Formula  Space group  Case  Theory  Hole mass (harmonic mean over directions) [m_e]  lab value
anatase (TiO2)  -  -  LDA (VWN)  1.360  hole mass 0.8 m_e (anatase)
Al4PAs3  #7  lattice fixed to that of Ga4PAs3  GGA-PBEsol  0.263  -